PBE run on CrMo (Pm-3m) (remark: doubtful) finished: crystal density = 8.953 g cm⁻³, mean nearest-neighbor separation = 2.612 angstrom, average nearest-neighbor distance around Cr (CN = 8) = 2.612 angstrom, average nearest-neighbor distance around Mo (CN = 8) = 2.612 angstrom
PBE+D3(BJ) run on Sb4SeS3I4 (Pm) finished: crystal density = 5.527 g cm⁻³, mean nearest-neighbor separation = 2.736 angstrom, unit-cell parameter a = 8.478 angstrom, lattice parameter b = 4.070 angstrom, c lattice constant = 10.19 angstrom, cell angle beta (conventional cell) = 90.59 °
LDA run on Sc3Ga2N5 (R-3m) finished: crystal density = 5.626 g cm⁻³, mean nearest-neighbor separation = 2.154 angstrom, unit-cell parameter a = 3.090 angstrom, c lattice constant = 36.88 angstrom, average nearest-neighbor distance around Ga (CN = 6) = 2.133 angstrom
LDA run on Lu2FeNi3B4C2 (C222) finished: crystal density = 8.971 g cm⁻³, mean nearest-neighbor separation = 1.822 angstrom, unit-cell parameter a = 4.819 angstrom, lattice parameter b = 10.34 angstrom, c lattice constant = 4.821 angstrom, average nearest-neighbor distance around Ni (CN = 4) = 2.048 angstrom
PBE run on K2AgSbCl6 (Fm-3m) finished: crystal density = 2.830 g cm⁻³, mean nearest-neighbor separation = 2.883 angstrom, unit-cell parameter a = 10.69 angstrom, average nearest-neighbor distance around K (CN = 12) = 3.780 angstrom
PBE run on Cs4Sb3AsP2 (Cm) finished: crystal density = 3.713 g cm⁻³, mean nearest-neighbor separation = 3.010 angstrom, unit-cell parameter a = 9.992 angstrom, lattice parameter b = 11.02 angstrom, c lattice constant = 9.647 angstrom, cell angle beta (conventional cell) = 119.5 °
r²SCAN run on Sn4SeSO6 (R3m) finished: crystal density = 5.606 g cm⁻³, mean nearest-neighbor separation = 2.190 angstrom, unit-cell parameter a = 6.791 angstrom, c lattice constant = 15.17 angstrom, average nearest-neighbor distance around S (CN = 3) = 2.540 angstrom, average nearest-neighbor distance around Se (CN = 3) = 2.644 angstrom
PBE run on Zn3CdS2Se2 (Fmm2) finished: crystal density = 4.750 g cm⁻³, mean nearest-neighbor separation = 2.425 angstrom, unit-cell parameter a = 8.053 angstrom, lattice parameter b = 8.095 angstrom, c lattice constant = 11.38 angstrom, average nearest-neighbor distance around Cd (CN = 4) = 2.604 angstrom